{"formula": "α-cristobalite SiO2(101) with 4.9 single silanols per nm²", "case": "band of the O-H stretch of OH bonded to Hf (the 3rd highest in wavenumber of 3 such; one mode per cell) at the reacting site before the step Hf-O-H* + ZnEt2 → Hf-O-ZnEt* + C2H6 (earlier: HfCl4 binds at O-H and loses Cl as HCl, then H2O replaces the grafted group's Cl with OH, releasing HCl (three times)), 1.6 nm² cell", "xc": "rev-vdW-DF2", "remark": "not checked against measurements", "integrated IR absorption intensity per cell, polarised along the surface normal [km/mol]": 18}